Calculations on orthorhombic AlSiCN (space group Pna21, No. 33) with r²SCAN yield a density ρ of 3.24 g/cc, an energy above the convex hull of competing phases of 122 meV/atom and an atomization energy per atom of 6.01 eV per atom.
With r2SCAN+rVV10, we obtain for monoclinic CuSnO3 (copper stannate) (space group P21, No. 4) a density ρ of 6.83 g/cc, an energy above the convex hull of competing phases of 29 meV/atom, an atomization energy per atom of 4.69 eV per atom and a density of states at the Fermi level of 0.00 per eV per atom.
With r²SCAN, we obtain for monoclinic Co3O2F4 (space group P21, No. 4) a density ρ of 4.93 g/cc, an energy above the convex hull of competing phases of 21 meV/atom and an atomization energy per atom of 4.45 eV per atom.
Calculations on monoclinic SbSiSe4 (space group C2/m, No. 12) with r2SCAN+rVV10 yield a density ρ of 4.24 g/cc, an energy above the convex hull of competing phases of 136 meV/atom and an atomization energy per atom of 3.31 eV per atom.
With r2SCAN+U, we obtain for tetragonal NiPdF4 (space group P4/mmm, No. 123) a density ρ of 5.28 g/cc and an energy above the convex hull of competing phases of 222 meV/atom.
With r²SCAN, we obtain for B2 TiCo a density ρ of 6.65 g/cc, an energy above the convex hull of competing phases of -78 meV/atom, an atomization energy per atom of 5.11 eV per atom and a density of states at the Fermi level of 0.58 per eV per atom.
Calculations on monoclinic Au2Al3Si5 (space group P21/m, No. 11) with r²SCAN yield a density ρ of 5.34 g/cc, an energy above the convex hull of competing phases of 62 meV/atom, an atomization energy per atom of 4.26 eV per atom and a density of states at the Fermi level of 0.14 per eV per atom.
With r2SCAN+rVV10, we obtain for monoclinic Pt2S5 (space group P21/m, No. 11) (nonmagnetic calculation) a density ρ of 6.33 g/cc and an atomization energy per atom of 4.33 eV per atom.
With r²SCAN, we obtain for tetragonal SrTeF6 (space group P4/nmm, No. 129) a density ρ of 4.50 g/cc, an energy above the convex hull of competing phases of 75 meV/atom and an atomization energy per atom of 4.10 eV per atom.
With r2SCAN+U, we obtain for Cr3WO6 (space group R3) a density ρ of 7.04 g/cc.
With r²SCAN, we obtain for rhombohedral MnIr3 (space group R-3m, No. 166) a density ρ of 18.77 g/cc, an energy above the convex hull of competing phases of 79 meV/atom, an atomization energy per atom of 6.32 eV per atom and a density of states at the Fermi level of 0.77 per eV per atom.
With r²SCAN, we obtain for triclinic V2CuSn (space group P-1, No. 2) a density ρ of 7.67 g/cc, an energy above the convex hull of competing phases of 61 meV/atom, an atomization energy per atom of 4.19 eV per atom and a density of states at the Fermi level of 0.18 per eV per atom.